Simulation summary

Formula & Space group & System & Functional & Tensile surface stress averaged over directions [N/m] \\
\hline
Ca$_{2}$Ge$_{3}$O$_{8}$ & C2/m & (100)-oriented surface, terminated by Ca over 4 O & r2SCAN & -0.8 \\
NiPtSb$_{4}$ & P2/m & (100)-oriented surface, terminated by a half-occupied layer of Pt over Sb & r2SCAN & 1.0 \\
Sr & Fm-3m & (100)-oriented surface, terminated by Sr over Sr & r2SCAN & 0.2 \\
A15 V$_{3}$Ga & - & (111)-oriented surface, terminated by a half-occupied layer of V over Ga & r2SCAN & 1.3 \\
AgRh(SO4)2 & C2/m & (001) surface, ending in half a plane of Ag over O & r2SCAN & 0.0 \\
PbSe & Cmcm & (001)-oriented surface, terminated by a half-occupied layer of PbSe over PbSe & r²SCAN+rVV10 & 0.3 \\
V$_{5}$SiC$_{2}$ & I4/mcm & (102)-oriented surface, terminated by C over V & r2SCAN & 1.9 \\
HfAu$_{3}$ & Pmmn & (001)-oriented surface, terminated by 2 Au over HfAu & r2SCAN & 3.0 \\
MnRu$_{6}$Si$_{5}$ & Cmmm & (010)-oriented surface, terminated by Ru$_{2}$Si$_{2}$ over MnRu$_{2}$Si & r2SCAN & 4.9 \\
Sc2In & P63/mmc & (11-20) surface, ending in Sc2In over Sc2In & r2SCAN & 1.5 \\
HgIn$_{4}$Te$_{3}$ & Pmn2$_{1}$ & (010)-oriented surface, terminated by In$_{2}$Te$_{2}$ over Te & r²SCAN+rVV10 & 0.2 \\
MgWO$_{4}$ & P2/c & (001)-oriented surface, terminated by O over O and MgW & r2SCAN & 1.2 \\
La$_{8}$CoRuRh$_{2}$ & P2/m & (001)-oriented surface, terminated by a half-occupied layer of Rh over 2 La & r2SCAN & 0.2 \\
Ba3MgTa2O9 & P-3m1 & (01-12) surface, ending in half a plane of O over BaTaO & r2SCAN & 0.8 \\
PrRe$_{4}$Si$_{2}$ & Cmmm & (110)-oriented surface, terminated by a half-occupied layer of Pr over Re & r2SCAN & 1.3 \\
L21 Cu$_{2}$TiIn & - & (100)-oriented surface, terminated by a half-occupied layer of Cu over TiIn & r2SCAN & 1.7 \\
SrAl$_{2}$Si$_{2}$ & P-3m1 & (0001)-oriented surface, terminated by Al over Si & r2SCAN & 0.1 \\
CaNiGa4 & Cmcm & (112) surface, ending in Ga over Ni & r2SCAN & 0.8 \\
La$_{2}$NiGa$_{12}$ & P4/nbm & (001)-oriented surface, terminated by 2 Ga over Ga & r2SCAN & 0.1 \\
body-centered cubic Ba & - & (211)-oriented surface, terminated by Ba over Ba & r2SCAN & 0.0 \\
C$_{24}$H$_{32}$CuN$_{4}$O$_{6}$ & P-1 & (111)-oriented surface, terminated by H over a half-occupied layer of H, C (out of CH), C (out of CH), H, a half-occupied layer of C, C, H, H (out of CH), H (out of CH), C, CO, a half-occupied layer of H and C$_{2}$H$_{3}$ON & r²SCAN+rVV10 & 0.1 \\
GdCoSi2 & Cmcm & (110) surface, ending in Gd over Si & r2SCAN & 0.8 \\
Zr$_{2}$CN & P4/mmm & (110)-oriented surface, terminated by Zr$_{2}$CN over Zr$_{2}$CN & r2SCAN & 3.0 \\
PtIn$_{2}$ & Fm-3m & (110)-oriented surface, terminated by a half-occupied layer of PtIn$_{2}$ over PtIn$_{2}$ & r2SCAN & 1.0 \\
Th$_{6}$Mg$_{23}$ & Fm-3m & (100)-oriented surface, terminated by a half-occupied layer of Mg over Th & r2SCAN & 0.5 \\
La$_{3}$Te$_{4}$ & I-43d & (100)-oriented surface, terminated by a half-occupied layer of La over 2 Te & r²SCAN+rVV10 & 0.6 \\
La$_{6}$P$_{5}$F & C2/m & (001)-oriented surface, terminated by a half-occupied layer of P$_{2}$F over 3 La & r²SCAN+rVV10 & -0.2 \\
YRh4Si2 & Pnma & (001) surface, ending in Rh over Si & r2SCAN & 1.8 \\
InOF & Fddd & (011)-oriented surface, terminated by a half-occupied layer of F over O & r2SCAN & 3.6 \\
RbAg$_{3}$Te$_{2}$ & C2/m & (010)-oriented surface, terminated by RbAg$_{3}$Te$_{2}$ over RbAg$_{3}$Te$_{2}$ & r²SCAN+rVV10 & 0.0 \\
HgIn$_{2}$Te$_{2}$ & P2$_{1}$/m & (001)-oriented surface, terminated by Te over In & r²SCAN+rVV10 & 0.4 \\
TeO$_{2}$ & C2/c & (110)-oriented surface, terminated by O over Te & r²SCAN+rVV10 & 0.3 \\